First-principles data

With r2SCAN+rVV10, we obtain for bismuth gold oxide (BiAuO3) in Pnma, no. 62 a magnitude of the Au quadrupole coupling constant of 240 MHz and a maximum gold nuclear quadrupole resonance (NQR) frequency of 127 MHz. With r2SCAN+rVV10, we obtain for KAu3S2 in P-3m1 a magnitude of the Au quadrupole coupling constant of 550 MHz and a maximum gold nuclear quadrupole resonance (NQR) frequency of 276 MHz. With r²SCAN, we obtain for chromium iridium carbide (Cr2IrC) in P6_3/mmc, no. 194 a magnitude of the Ir quadrupole coupling constant of 183 MHz and a maximum iridium nuclear quadrupole resonance (NQR) frequency of 91.5 MHz. With r²SCAN, we obtain for lanthanum mercury carbide (La2HgC2) in C2/c, no. 15 a magnitude of the Hg quadrupole coupling constant of 137 MHz and a maximum mercury nuclear quadrupole resonance (NQR) frequency of 68.5 MHz.